Calculations on Ba2RuFeO6 [Fm-3m] (+0.75% uniaxial strain along [111]) with v2-sregTM yield a mean density of states in a window of roughly ±0.2 eV centred on E_F of 0.487 states/eV per atom, a near-E_F spin polarization of 68.46 % and a largest on-site spin moment of 3.918 Bohr magnetons.
With AM05, we obtain for Hf2Ni3Cu3 [R32] (on the lattice of Ti2Ni3Cu3) a mean density of states in a window of roughly ±0.2 eV centred on E_F of 0.417 states/eV per atom.
Calculations on Ir3Ru2 [I4/mmm] with DFT (LDA) yield a mean density of states in a window of roughly ±0.2 eV centred on E_F of 0.874 states/eV per atom.
Calculations on MgNbNi2 [Fm-3m] with DFT-HSE06 yield a mean density of states in a window of roughly ±0.2 eV centred on E_F of 0.779 states/eV per atom, an average electron speed at the Fermi level of 3.656 10⁵ m/s, a Hill-averaged shear modulus G_H of 51.32 GPa, an isotropic Young's modulus in the Voigt–Reuss–Hill (VRH) scheme of 138.9 GPa, an elastic modulus C11 of 208.9 GPa and an elastic modulus C12 of 132.6 GPa.
Calculations on LaNiSnSi [Cmcm] with DFT-r2SCAN yield a mean density of states in a window of roughly ±0.2 eV centred on E_F of 0.390 states/eV per atom.
With BEEF-vdW, we obtain for Ti3Si [Cmcm] a mean density of states in a window of roughly ±0.2 eV centred on E_F of 0.759 states/eV per atom.
Calculations on LuCoC2 [P4/nmm] with AM05 yield a mean density of states in a window of roughly ±0.2 eV centred on E_F of 0.204 states/eV per atom.
With SOGGA, we obtain for Pt3Ag2Cu2 [C2/m] (on the lattice of Co3Ag2Cu2) a mean density of states in a window of roughly ±0.2 eV centred on E_F of 0.492 states/eV per atom.
Calculations on Mn3FeZn2Al2 [Fmmm] with optPBE-vdW yield a mean density of states in a window of roughly ±0.2 eV centred on E_F of 0.606 states/eV per atom, a near-E_F spin polarization of -40.66 % and a largest on-site spin moment of 2.658 Bohr magnetons.
With DFT-r2SCAN, we obtain for TiTa2Mo5 [I4/mmm] (+1.6% uniaxial strain along [110]) a mean density of states in a window of roughly ±0.2 eV centred on E_F of 0.768 states/eV per atom, an E_strained − E_unstrained of 1.840 meV/atom and a stress along the uniaxial loading direction (positive for tension) of 2.684 GPa.
With SCAN+rVV10, we obtain for Ti3Ru2Cu [P-3m1] a mean density of states in a window of roughly ±0.2 eV centred on E_F of 0.530 states/eV per atom.
Calculations on BaSrAu3 [Amm2] (at 2 GPa) with DFT-r2SCAN yield a mean density of states in a window of roughly ±0.2 eV centred on E_F of 0.406 states/eV per atom.
With DFT-PBEsol, we obtain for Y4InGaN2 [P-6m2] a mean density of states in a window of roughly ±0.2 eV centred on E_F of 0.604 states/eV per atom, a Hill-averaged shear modulus G_H of 52.64 GPa, an isotropic Young's modulus in the Voigt–Reuss–Hill (VRH) scheme of 132.8 GPa, an elastic modulus C11 of 163.9 GPa, an elastic modulus C12 of 58.76 GPa and an elastic modulus C13 of 55.83 GPa.
Calculations on Nb6FeBi2 [P-62m] (-4.5% biaxial strain in the (11-20) plane) with DFT-HSE06 yield a mean density of states in a window of roughly ±0.2 eV centred on E_F of 0.563 states/eV per atom.
Calculations on NiAs-type IrSn (at 3 GPa) with SG4 yield a mean density of states in a window of roughly ±0.2 eV centred on E_F of 0.386 states/eV per atom and an average electron speed at the Fermi level of 7.920 10⁵ m/s.
With DFT-PBEsol, we obtain for ScPt5Ga2 [I4/mmm] a mean density of states in a window of roughly ±0.2 eV centred on E_F of 0.223 states/eV per atom.
Calculations on FeIr3 [P63/mmc] with OFR2 (remark: not the ground state; doubtful) yield a mean density of states in a window of roughly ±0.2 eV centred on E_F of 1.073 states/eV per atom.
Calculations on Al [Fm-3m] with DFT (LDA) yield a mean density of states in a window of roughly ±0.2 eV centred on E_F of 0.385 states/eV per atom and an average electron speed at the Fermi level of 14.97 10⁵ m/s.
With SCAN+rVV10, we obtain for Ti5In4 [I4/mmm] (+6.75% shear strain between [100] and [001]) a mean density of states in a window of roughly ±0.2 eV centred on E_F of 0.682 states/eV per atom.
With DFT-PBEsol, we obtain for Ti3Ru3GeSi2 [P-62m] a mean density of states in a window of roughly ±0.2 eV centred on E_F of 0.583 states/eV per atom, a Hill-averaged shear modulus G_H of 90.12 GPa, an isotropic Young's modulus in the Voigt–Reuss–Hill (VRH) scheme of 236.6 GPa, an elastic modulus C11 of 346.6 GPa, an elastic modulus C12 of 146.6 GPa and an elastic modulus C13 of 168.2 GPa.
With BEEF-vdW, we obtain for MoRu2Ni [P4/mmm] (on the lattice of NbRu2Ni) a mean density of states in a window of roughly ±0.2 eV centred on E_F of 0.839 states/eV per atom, an average electron speed at the Fermi level of 3.853 10⁵ m/s and a largest on-site spin moment of 0.000 Bohr magnetons.
With DFT-PBEsol, we obtain for Mo4Al [I4/m] a mean density of states in a window of roughly ±0.2 eV centred on E_F of 0.561 states/eV per atom, a Hill-averaged shear modulus G_H of 113.3 GPa, an isotropic Young's modulus in the Voigt–Reuss–Hill (VRH) scheme of 293.1 GPa, an elastic modulus C11 of 382.2 GPa, an elastic modulus C12 of 150.5 GPa and an elastic modulus C13 of 169.8 GPa.
With WC, we obtain for Mo3Cu [Pm-3n] (on the lattice of Mo3Pt) a mean density of states in a window of roughly ±0.2 eV centred on E_F of 0.863 states/eV per atom.
Calculations on AlB2-type vanadium diboride [P6/mmm] (-1.6% biaxial strain in the (0001) plane) with DFT (LDA) yield a mean density of states in a window of roughly ±0.2 eV centred on E_F of 0.389 states/eV per atom, an average electron speed at the Fermi level of 5.118 10⁵ m/s, an E_strained − E_unstrained of 9.754 meV/atom and an average in-plane stress (σ_xx + σ_yy)/2 (tensile > 0) of -13.43 GPa.
With DFT-r2SCAN, we obtain for TiVGe2 [Pmm2] (+1.5% biaxial strain in the (100) plane) a mean density of states in a window of roughly ±0.2 eV centred on E_F of 0.589 states/eV per atom, an average electron speed at the Fermi level of 4.487 10⁵ m/s, an E_strained − E_unstrained of 3.862 meV/atom and an average in-plane stress (σ_xx + σ_yy)/2 (tensile > 0) of 3.238 GPa.
Calculations on manganese telluride [P4/nmm] (on the lattice of CoTe) with r²SCAN-L yield a mean density of states in a window of roughly ±0.2 eV centred on E_F of 1.268 states/eV per atom, an average electron speed at the Fermi level of 2.245 10⁵ m/s, a near-E_F spin polarization of -51.65 % and a largest on-site spin moment of 2.426 Bohr magnetons. In the lab, unstrained MnTe (NiAs type, P63/mmc) shows an ordered moment of 5 μB (for Mn).
Calculations on Sc2Cu2Al2InSn [Cmmm] (+0.75% biaxial strain in the (100) plane) with DFT-HSE06 yield a mean density of states in a window of roughly ±0.2 eV centred on E_F of 0.361 states/eV per atom, an E_strained − E_unstrained of 1.203 meV/atom and an average in-plane stress (σ_xx + σ_yy)/2 (tensile > 0) of 1.346 GPa.
With MS-B86bl, we obtain for Mg5PrY2 [I4/mmm] a mean density of states in a window of roughly ±0.2 eV centred on E_F of 1.010 states/eV per atom, a near-E_F spin polarization of 22.97 % and a largest on-site spin moment of 2.212 Bohr magnetons.
With PBEsol+SOC, we obtain for MgTi3Fe4 [R-3m] a mean density of states in a window of roughly ±0.2 eV centred on E_F of 0.938 states/eV per atom, a largest on-site spin moment of 0.897 Bohr magnetons and a maximum on-site orbital magnetic moment (absolute value) of 0.050 Bohr magnetons.
With DFT (LDA), we obtain for Cr3W3Ge2 [R32] (on the lattice of V3Cr3Ge2) a mean density of states in a window of roughly ±0.2 eV centred on E_F of 0.565 states/eV per atom.
Calculations on Ta4W5 [P-3m1] with SCAN yield a mean density of states in a window of roughly ±0.2 eV centred on E_F of 0.536 states/eV per atom.
With DFT-r2SCAN, we obtain for CuPtNi2Al2 [Amm2] (-1.6% uniaxial strain along [001]) a mean density of states in a window of roughly ±0.2 eV centred on E_F of 0.405 states/eV per atom, an E_strained − E_unstrained of 1.237 meV/atom and a stress along the uniaxial loading direction (positive for tension) of -2.044 GPa.